DFT-PBEsol predicts that HfZr2N3 in P2/m, No. 10 (ε_biax = +1.5% in the (001) plane) has an electronic density of states near the Fermi level (within about 0.4 eV) of 0.330 states/eV per atom. DFT-PBEsol predicts that MgCo6P4 in P-6m2, No. 187 (+1% uniaxial deformation along [0001]) has an electronic density of states near the Fermi level (within about 0.4 eV) of 0.572 states/eV per atom, a strain energy of 0.834 meV/atom and a uniaxial stress (+ tensile, − compressive) of 2.202 GPa.